Q: What does DFT (r2SCAN) give for an In atom (bonded to 6 O; 3.49 Å from the defect) at an O vacancy (charge 0; the missing O was bonded to 2 In and 1 Ga; nearest metals In at 1.5 Å, Ga at 1.7 Å, In at 2.5 Å, Zn at 3.2 Å and In at 3.5 Å) in amorphous InGaZnO4 of low density (5.53 g/cm³) (remark: such values missed their lab check, which had only other elements; a learned potential made the glass; the sign means little, as η is near 1)?
A: The quadrupole coupling C_Q of ¹¹⁵In is -116 MHz and the field-gradient asymmetry η is 1.

Q: What does r2SCAN+rVV10 give for TiBr4 adsorbed on Ir(111), with a quarter layer of O in fcc hollows (2×2) (coverage 0.98 per nm², intact) (remark: at best metastable, as a reacted form is lower in r2SCAN+rVV10; a bond of the surface opens)?
A: The deformation energy of the surface is 2.33 eV, the deformation energy of the adsorbate is 2.39 eV, the interaction energy of the deformed adsorbate and surface is -7.82 eV, the nonlocal dispersion term of the adsorption energy is -0.92 eV, the zero-point energy change on adsorption is 0.02 eV and the highest harmonic wavenumber of the adsorbate is 797 cm-1.

Task: estimate the HSE06 ΔSCF on r2SCAN+rVV10 geometries result for a Si atom (in H8NSi3; bonded to 3 H and N; one of 2 alike) of the adsorbed product of the step O-H* + SiH3(NSi2H6) → O-SiH2(NSi2H6)* + H2 on amorphous SiO2 with a surface OH density of 4.1 nm⁻² (adsorbate coverage of 0.69 per nm²) (remark: not checked against measurements; one small patch, and a learned potential made the glass; the surface is metastable, as it has a lower form; the product may have lower forms).
Answer: core-level Si 2p3/2 binding-energy shift (relative to Si bonded to 3 H and N in gaseous SiH3(NSi2H6)) -0.50 eV

Q: What does RPBE + transition-state theory with r2SCAN vibrations give for the Ni vacancy on Al/Ni-terminated CsCl-type NiAl(110) (ideal cut) (remark: the same calculation in r2SCAN missed its lab check on pure metals' adatoms)?
A: The log10 of the defect's own diffusion coefficient in cm²/s at 300 °C (along [001]) is -17.3, the log10 of the surface mass-transport diffusivity δD in cm³/s at 100 °C (along [001], stoichiometric crystal) is -43.4, the log10 of the surface mass-transport diffusivity δD in cm³/s at 300 °C (along [001], stoichiometric crystal) is -31.4 and the log10 of the surface mass-transport diffusivity δD in cm³/s at 400 °C (along [001], stoichiometric crystal) is -28.0.

Q: What does HSE06+D3(BJ)//r2SCAN+rVV10 give for Co6 cluster adsorbed on clean MgO(100) (minimum-energy configuration found, non-reacted with the surface) (remark: the same calculation in r2SCAN+rVV10 missed its lab check)?
A: The binding energy per atom against isolated adatoms (positive if bound) is 0.90 eV, the binding energy per atom against free atoms (positive if bound) is 2.15 eV and the energy to split into adsorbed clusters of 4 and 2 atoms is 2.32 eV.

Task: estimate the rev-vdW-DF2 on r2SCAN+rVV10 geometries result for the reaction Si-H + H2O → Si-OH + H2 of one molecule with one Si-H bond in amorphous SiCN:H with a hydrogen content of 21 at.% (simulation cell Si46N32C26H28) (at one 1.49 Å bond picked for a low transition state and for a low product, with the attacked Si bonded to 1 H and 3 N, and the leaving H to 1 Si) (remark: barely checked against measurements; the glass is a bond-switching model; this glass's gap and easiest reactions may be those of defects; probably about 0.2 eV too low, to judge by coupled cluster on molecules).
Answer: transition-state energy (relative to the free gas and the empty glass) 0.80 eV and activation barrier (from the molecule's lowest state beside the bond) 1.45 eV

Task: estimate the PBEsol on HSE06 geometries result for the model's 96 Si atoms bonded to four Si in the Si in a stack of Si3N4 on Si(111) (remark: atoms' shifts narrowly missed their lab check; one small model of the interface; the frozen core made Si's shifts 12% too large in test molecules).
Answer: mean initial-state Si 2p binding-energy shift (relative to the mean line inside the Si) -0.05 eV, lowest initial-state Si 2p binding-energy shift (relative to the mean line inside the Si) -0.56 eV and highest initial-state Si 2p binding-energy shift (relative to the mean line inside the Si) 0.32 eV

Task: estimate the r2SCAN+rVV10 result for the reaction O-H* + Ru(tmm)(CO)3 → O-Ru(CO)3(tmm·H)* (Ru(tmm)(CO)3 = tricarbonyl(trimethylenemethane)ruthenium) at a full inhibitor layer of ethanol (bound by EtOH + OH* → C2H5O* + H2O; 5.6 per nm²), less one molecule per cell, on Cu2O(100) surface bearing 5.6 bridging OH groups per nm², representing the native oxide of copper (1.43 nm² supercell).
Answer: reacting H-C distance at the transition state 1.44 Å, reacting Ru-O distance at the transition state 2.26 Å, reacting O-H distance at the transition state 1.16 Å and reacting Ru-C distance at the transition state 3.10 Å